According to ωB97X-D3(BJ), gaseous GeH3Et⁺ (doublet, cation of: ethylgermane) has a Hirshfeld charge on the Ge atom of 0.54 e, a Hirshfeld charge on each lone H on the central Ge of 0.01 e, a Hirshfeld charge on the ethyl ligand of 0.43 e, a Hirshfeld spin population on the Ge atom of 0.27, a Hirshfeld spin population on each lone H on the central Ge of 0.02 and a Hirshfeld spin population on the ethyl ligand of 0.68.

According to ωB97X-D3(BJ), gaseous GeHEt2⁻ (singlet, anion of: diethylhydridogermanium) has a Hirshfeld charge on the Ge atom of -0.22 e, a Hirshfeld charge on the lone H on the central Ge of -0.16 e and a Hirshfeld charge on each ethyl ligand of -0.31 e.

At the ωB97X-D3(BJ) level, gaseous GeMe(OMe)2 (name: dimethoxo(methyl)germanium) shows a Hirshfeld charge on the Ge atom of 0.41 e, a Hirshfeld charge on the methyl ligand of -0.03 e, a Hirshfeld charge on each methoxo ligand of -0.20 e, a Hirshfeld spin population on the Ge atom of 0.63, a Hirshfeld spin population on the methyl ligand of 0.13 and a Hirshfeld spin population on each methoxo ligand of 0.12.

According to ωB97X-D3(BJ), gaseous GeHCl2⁺ (singlet, cation of: dichlorogermyl radical) has a Hirshfeld charge on the Ge atom of 0.74 e, a Hirshfeld charge on the H atom of 0.07 e and a Hirshfeld charge on each Cl atom of 0.10 e.

At the ωB97X-D3(BJ) level, gaseous GeF (name: fluorogermylidyne radical) shows a Hirshfeld charge on the Ge atom of 0.26 e, a Hirshfeld charge on the F atom of -0.26 e, a Hirshfeld spin population on the Ge atom of 0.94 and a Hirshfeld spin population on the F atom of 0.06.

At the ωB97X-D3(BJ) level, gaseous GeH2(NMe3)⁺ (doublet, cation of: dihydrido(trimethylamine)germanium) shows a Hirshfeld charge on the Ge atom of 0.43 e, a Hirshfeld charge on each lone H on the central Ge of -0.01 e, a Hirshfeld charge on the trimethylamine ligand of 0.59 e, a Hirshfeld spin population on the Ge atom of 0.77, a Hirshfeld spin population on each lone H on the central Ge of 0.07 and a Hirshfeld spin population on the trimethylamine ligand of 0.1.

According to ωB97X-D3(BJ), gaseous GeCl3I⁺ (doublet, cation of: trichloroiodogermane) has a Hirshfeld charge on the Ge atom of 0.45 e, a Hirshfeld charge on each Cl atom of 0.01 e, a Hirshfeld charge on the I atom of 0.53 e, a Hirshfeld spin population on the Ge atom of 0.01, a lowest Hirshfeld spin population on one Cl atom of 0.00 and a highest Hirshfeld spin population on one Cl atom of 0.06.

According to ωB97X-D3(BJ), gaseous GeMe3Cl (name: chlorotrimethylgermane) has a Hirshfeld charge on the Ge atom of 0.42 e, a Hirshfeld charge on each methyl ligand of -0.07 e and a Hirshfeld charge on the Cl atom of -0.23 e.

According to ωB97X-D3(BJ), gaseous GeH2Et⁻ (singlet, anion of: ethyldihydridogermanium) has a Hirshfeld charge on the Ge atom of -0.33 e, a Hirshfeld charge on each lone H on the central Ge of -0.16 e and a Hirshfeld charge on the ethyl ligand of -0.34 e.

At the ωB97X-D3(BJ) level, gaseous GeMe3(tBu)⁺ (doublet, cation of: (tert-butyl)trimethylgermane) shows a Hirshfeld charge on the Ge atom of 0.51 e, a Hirshfeld charge on each methyl ligand of 0.02 e, a Hirshfeld charge on the tert-butyl ligand of 0.43 e, a Hirshfeld spin population on the Ge atom of 0.20, a Hirshfeld spin population on each methyl ligand of 0.03 and a Hirshfeld spin population on the tert-butyl ligand of 0.70.

According to ωB97X-D3(BJ), gaseous GeMeI2⁻ (singlet, anion of: diiodo(methyl)germanium) has a Hirshfeld charge on the Ge atom of -0.02 e, a Hirshfeld charge on the methyl ligand of -0.24 e and a Hirshfeld charge on each I atom of -0.37 e.

At the ωB97X-D3(BJ) level, gaseous GeCl3 (name: trichlorogermyl radical) shows a Hirshfeld charge on the Ge atom of 0.38 e, a Hirshfeld charge on each Cl atom of -0.12 e, a Hirshfeld spin population on the Ge atom of 0.59 and a Hirshfeld spin population on each Cl atom of 0.14.